{"formula": "P", "sg": "Amm2, #38", "case": "(001) biaxial strain, ε = +2%", "xc": "r²SCAN+D4", "energy relative to the unstrained cell [meV/atom]": 6.063, "mean in-plane stress, positive in tension [GPa]": 2.229}
{"formula": "gray Se", "case": "(11-20) biaxial strain, ε = +0.8%", "xc": "r²SCAN+rVV10", "energy relative to the unstrained cell [meV/atom]": 0.580, "mean in-plane stress, positive in tension [GPa]": 0.462}
{"formula": "YLuO3", "sg": "Pnma", "case": "+4.5% biaxial strain in the (001) plane, other dimensions held", "xc": "PBEsol", "energy relative to the unstrained cell [meV/atom]": 56.42, "mean in-plane stress, positive in tension [GPa]": 13.60}
{"formula": "Cu7Si", "sg": "Fm-3m, #225", "case": "-0.5% strain applied along the [110] axis", "xc": "GFN1-xTB (tight binding)", "energy relative to the unstrained cell [meV/atom]": 0.058, "uniaxial stress, positive in tension [GPa]": -0.311}
{"formula": "Sb3AlNAs3", "sg": "Cm, #8", "case": "(001) biaxial strain, ε = +1.5%", "xc": "PBEsol", "energy relative to the unstrained cell [meV/atom]": 2.114, "mean in-plane stress, positive in tension [GPa]": 0.995}
{"formula": "MgAl2O4", "sg": "Cmcm", "case": "+2.25% uniaxial strain along [100]", "xc": "r²SCAN", "energy relative to the unstrained cell [meV/atom]": 6.282, "uniaxial stress, positive in tension [GPa]": 10.27}
{"formula": "CsCl-type KH", "sg": "Pm-3m", "case": "+1.2% biaxial strain in the (001) plane", "xc": "PBE0", "energy relative to the unstrained cell [meV/atom]": 0.904, "mean in-plane stress, positive in tension [GPa]": 0.603}
{"formula": "chalcopyrite ZnGeP2", "case": "+3.6% biaxial strain in (001), no Poisson relaxation", "xc": "r²SCAN", "energy relative to the unstrained cell [meV/atom]": 28.04, "mean in-plane stress, positive in tension [GPa]": 5.866}
{"formula": "27R-SiC", "case": "-1.5% strain applied along the [1-100] axis", "xc": "MEAM (force field)", "energy relative to the unstrained cell [meV/atom]": 2.642, "uniaxial stress, positive in tension [GPa]": -5.418}
{"formula": "NbLi3O4", "sg": "I4/mmm, #139", "case": "(110) biaxial strain, ε = +1.5%", "xc": "TM", "energy relative to the unstrained cell [meV/atom]": 2.615, "mean in-plane stress, positive in tension [GPa]": 3.761}
{"formula": "Sn2SiGe5", "sg": "Cm", "case": "+2% biaxial strain in the (001) plane", "xc": "r²SCAN", "energy relative to the unstrained cell [meV/atom]": 7.871, "mean in-plane stress, positive in tension [GPa]": 2.404}
{"formula": "GaIn5P5As", "sg": "P3m1, #156", "case": "(11-20) biaxial strain, ε = -2%", "xc": "r²SCAN", "energy relative to the unstrained cell [meV/atom]": 8.793, "mean in-plane stress, positive in tension [GPa]": -2.819}
{"formula": "SO3", "sg": "P2_1/c, #14", "case": "+4.5% shear, axes [001] and [010]", "xc": "SevenNet-l3i5+D3(BJ) (machine-learned potential)", "energy relative to the unstrained cell [meV/atom]": 0.523, "shear stress [GPa]": 0.279}
{"formula": "ordered Sn0.25Si0.75", "sg": "Pmmn, #59", "case": "-4.5% uniaxial deformation along [010], cell otherwise fixed", "xc": "r²SCAN", "energy relative to the unstrained cell [meV/atom]": 25.02, "uniaxial stress, positive in tension [GPa]": -7.869}
{"formula": "ordered Mg0.5Zn0.5O", "sg": "I4_1/amd, #141", "case": "-0.8% strain applied along the [001] axis", "xc": "WC", "energy relative to the unstrained cell [meV/atom]": 0.350, "uniaxial stress, positive in tension [GPa]": -1.528}
{"formula": "zinc blende GaN", "sg": "F-43m, #216", "case": "(110) biaxial strain, ε = -1%", "xc": "rMS-RPBEl", "energy relative to the unstrained cell [meV/atom]": 3.101, "mean in-plane stress, positive in tension [GPa]": -3.974}
{"formula": "Mg2AsP7", "sg": "P1", "case": "-2% biaxial strain in the (001) plane", "xc": "PBEsol", "energy relative to the unstrained cell [meV/atom]": 5.530, "mean in-plane stress, positive in tension [GPa]": -2.294}
{"formula": "D019 Fe3Ga", "sg": "P63/mmc", "case": "+1.6% uniaxial strain along [0001], other dimensions held", "xc": "HSE06", "remark": "doubtful", "energy relative to the unstrained cell [meV/atom]": 2.991, "uniaxial stress, positive in tension [GPa]": 4.229}
{"formula": "Al2AgCuCo4", "sg": "Cmmm, #65", "case": "+4.5% biaxial strain in (001), no Poisson relaxation", "xc": "PET-OMat-S (machine-learned potential)", "energy relative to the unstrained cell [meV/atom]": 43.72, "mean in-plane stress, positive in tension [GPa]": 11.29}
{"formula": "C40 CrSi2", "sg": "P6_222, #180", "case": "+4.5% uniaxial deformation along [11-20], cell otherwise fixed", "xc": "r²SCAN", "energy relative to the unstrained cell [meV/atom]": 29.19, "uniaxial stress, positive in tension [GPa]": 16.84}
{"formula": "ordered Cs0.25K0.75Cl", "sg": "Cmmm, #65", "case": "(010) biaxial strain, ε = +1.5%", "xc": "r²SCAN+D4", "energy relative to the unstrained cell [meV/atom]": 2.110, "mean in-plane stress, positive in tension [GPa]": 0.636}
{"formula": "Pd2Ta", "sg": "Cmcm, #63", "case": "(001) biaxial strain, ε = +1.6%", "xc": "r²SCAN-L", "remark": "doubtful", "energy relative to the unstrained cell [meV/atom]": 10.17, "mean in-plane stress, positive in tension [GPa]": 5.833}
{"formula": "MnPtCu2", "sg": "I4/mmm", "case": "+4.5% uniaxial strain along [110]", "xc": "PET-OMat-S (machine-learned potential)", "energy relative to the unstrained cell [meV/atom]": 11.69, "uniaxial stress, positive in tension [GPa]": 5.705}
{"formula": "Cu3Au-type Ni3Pt", "case": "(110) biaxial strain, ε = +1%", "xc": "MEAM (force field)", "energy relative to the unstrained cell [meV/atom]": 2.684, "mean in-plane stress, positive in tension [GPa]": 3.561}
{"formula": "Au", "sg": "Fm-3m", "case": "+3% uniaxial strain along [001]", "xc": "OFR2", "remark": "doubtful: the k-mesh, or the interpolation on it, may be too coarse", "energy relative to the unstrained cell [meV/atom]": 0.683}
{"formula": "SrBa2O3", "sg": "Immm, #71", "case": "-1.5% strain applied along the [010] axis", "xc": "SevenNet-0 (machine-learned potential)", "energy relative to the unstrained cell [meV/atom]": 1.335, "uniaxial stress, positive in tension [GPa]": -1.416}
{"formula": "TaPtAl", "sg": "F-43m", "case": "-1.2% uniaxial strain along [110]", "xc": "mBEEF", "energy relative to the unstrained cell [meV/atom]": 1.971, "uniaxial stress, positive in tension [GPa]": -2.888}
{"formula": "ordered BaZr0.5Ti0.5O3", "sg": "Fm-3m, #225", "case": "+1.5% strain applied along the [111] axis", "xc": "MACE-MPA-0 (machine-learned potential)", "energy relative to the unstrained cell [meV/atom]": 2.218, "uniaxial stress, positive in tension [GPa]": 3.315}
{"formula": "BiAuS2", "sg": "R-3m, #166", "case": "(0001) biaxial strain, ε = +1.5%", "xc": "N12", "energy relative to the unstrained cell [meV/atom]": 1.606, "mean in-plane stress, positive in tension [GPa]": 0.737}
{"formula": "Ru4Nb5Hf3", "sg": "I4/mmm, #139", "case": "+2% strain applied along the [001] axis", "xc": "r²SCAN+D3(BJ)-ATM+SOC", "remark": "doubtful", "energy relative to the unstrained cell [meV/atom]": 2.249}
{"formula": "CdAs2", "sg": "I4122", "case": "-4.5% biaxial strain in the (110) plane, other dimensions held", "xc": "r²SCAN", "energy relative to the unstrained cell [meV/atom]": 44.05, "mean in-plane stress, positive in tension [GPa]": -6.920}
{"formula": "ordered PbSe0.8Te0.2", "sg": "R-3m, #166", "case": "(0001) biaxial strain, ε = +2%", "xc": "GFN1-xTB (tight binding)", "energy relative to the unstrained cell [meV/atom]": 5.792, "mean in-plane stress, positive in tension [GPa]": 1.702}